Simulation summary

Cs2CoCl6 in Fm-3m by DFT (PBEsol) -> net magnetic moment μ 0.11 μ_B/atom
CoAuCu in P3m1, +3% biaxial strain in the (11-20) plane by WC -> net magnetic moment μ 0.58 μ_B/atom
WV4C5 in P-6m2, on the lattice of WMo4C5 by HISS -> net magnetic moment μ 0.41 μ_B/atom
FeNO2F6 in Cmmm, at 6 GPa by DFT (LDA) -> net magnetic moment μ 0.30 μ_B/atom
L12 TiCo3, -3.6% biaxial strain in the (111) plane by DFT (PBEsol) -> net magnetic moment μ 0.07 μ_B/atom
MnZn4 in Im-3m by TPSS (remark: not the ground state) -> net magnetic moment μ 0.00 μ_B/atom
Ti2CuPdAl2 in C2/m by HISS -> net magnetic moment μ 0.57 μ_B/atom
LiRuBi2O6 in R3 by HISS (remark: not the ground state) -> net magnetic moment μ 0.30 μ_B/atom
MnTe2 in P-3m1 by rVV10 -> net magnetic moment μ 1.03 μ_B/atom
CuCo5 in P-62m by AM05 -> net magnetic moment μ 1.33 μ_B/atom
Ta4Nb4CoRu in Cmmm by DFT (PBEsol) (remark: doubtful: it relaxed to a cell whose proportions differ from the given one's by over 8%) -> net magnetic moment μ 0.04 μ_B/atom
AgCuAsO4 in I-4, +1.5% shear strain between [100] and [001] by r2SCAN+D3(BJ) -> net magnetic moment μ 0.14 μ_B/atom
GdAsO4 in I41/amd, +3.38% shear strain between [110] and [001] by hybrid DFT (HSE06) -> net magnetic moment μ 1.17 μ_B/atom
FeCd2Ag in P4/mmm by DFT (PBEsol) -> net magnetic moment μ 0.60 μ_B/atom
VSn3 in I4/mmm by hybrid DFT (HSE06) -> net magnetic moment μ 0.80 μ_B/atom
Zr2FeRh in Cmmm by DFT (PBEsol) (remark: doubtful: it relaxed to a cell whose proportions differ from the given one's by over 8%) -> net magnetic moment μ 0.18 μ_B/atom
Co5Al in Amm2 by DFT (LDA) -> net magnetic moment μ 1.08 μ_B/atom
VWCo2Sb2 in P-4m2 by rSCAN -> net magnetic moment μ 0.50 μ_B/atom
Zr3NiIn2 in P-3m1 by DFT (LDA) -> net magnetic moment μ 0.00 μ_B/atom
CrF4 in P21/c by r2SCAN+rVV10 -> net magnetic moment μ 0.40 μ_B/atom
Cu4Fe2SiGeS8 in Pm by DFT (PBEsol) -> net magnetic moment μ 0.50 μ_B/atom
Ba2SrMn2O8 in R-3m, +0.75% biaxial strain in the (0001) plane by hybrid DFT (HSE06) -> net magnetic moment μ 0.31 μ_B/atom
MnNi5 in P-6m2 by DFT (PBEsol) -> net magnetic moment μ 0.50 μ_B/atom
EuY2O4I in P4/mmm, on the lattice of EuSb2O4I by LDA+U+SOC -> net magnetic moment μ 0.75 μ_B/atom
Sn2MnO4 in P42/mbc by DFT (r2SCAN) (remark: not the ground state) -> net magnetic moment μ 0.43 μ_B/atom
Mn2FeGe in F-43m by hybrid DFT (HSE06) -> net magnetic moment μ 2.81 μ_B/atom
CoPdNi4 in P3m1, +2.4% uniaxial strain along [11-20], other dimensions held by DFT (PBEsol) -> net magnetic moment μ 0.76 μ_B/atom
Co2Fe in C2/c, -1.2% uniaxial strain along [010] by DFT (PBEsol) -> net magnetic moment μ 1.86 μ_B/atom
BaMn2Bi2 in I4/mmm, at 2 GPa by r2SCAN+rVV10 -> net magnetic moment μ 0.00 μ_B/atom
Co5Al3 in Im-3m by LDA (VWN) -> net magnetic moment μ 0.40 μ_B/atom
AgFeO2 in I-42d by DFT (LDA) -> net magnetic moment μ 0.00 μ_B/atom
NiGaO3 in P63/mmc, -1% biaxial strain in the (11-20) plane by DFT (r2SCAN) -> net magnetic moment μ 0.20 μ_B/atom